First-principles data

Calculations on Ag2RhCa8 (C2/m) with r2SCAN yield a formation energy per atom of -0.18 eV atom⁻¹.

Calculations on ScMgRh4 (F-43m) with r2SCAN yield a reflection dip wavelength λ_dip of 410 nm and a reflectance at the local minimum of the reflection spectrum of 56 %.

Calculations on InNiLa3 (C2/m) with r2SCAN yield a spectral extent of optical hyperbolicity of 0.00 eV and an average interband dielectric loss factor ε″ over the 800–2500 nm band of 41.

With r2SCAN+U shifted to the HSE06 gap, we obtain for Cu3V2F12·12H2O (P-1) a refractive index n (λ → ∞) of 1.49, an optical dielectric constant of 2.22, an index of refraction at 589 nm of 1.50, a long-wavelength birefringence of 0.025, a birefringence at 589 nm of 0.026 and a Vd of 49.

Calculations on SnScAuS3 (Pnma) with r2SCAN with spin–orbit coupling yield a valence-band spin splitting of 0.00 meV, a k-linear spin-splitting coefficient of the valence band of 0.00 eV Å, a conduction-electron spin splitting of 0.00 meV and a conduction-band spin-splitting coefficient α of 0.00 eV Å.

With r2SCAN, we obtain for Ti4ZrN6 (Cmcm) an ε2 at 3 eV excluding the intraband (Drude) term of 8.6 and an ε2 at 5 eV excluding the intraband (Drude) term of 9.4.

Calculations on Ga4Nb2Y (I4/mmm) with r2SCAN yield a bare plasma frequency ωpl of 3.57 eV, an rms Fermi velocity ⟨v_F²⟩^(1/2) of 4.87 ×10⁵ m/s, an interconnect figure of merit ρλ of 19.7 ×10⁻¹⁶ Ω m², an ωp,min of 3.31 eV, a highest plasma frequency ωp in any direction of 4.05 eV and a figure of merit ρλ along the optimal transport axis of 16.9 ×10⁻¹⁶ Ω m².

Calculations on MnAg2SiS4 (I-42m) with r2SCAN yield an avg. Bader charge (Ag) of 0.44 e, an avg. Bader charge (Mn) of 1.25 e, an avg. Bader charge (Si) of 2.67 e and an avg. Bader charge (S) of -1.20 e.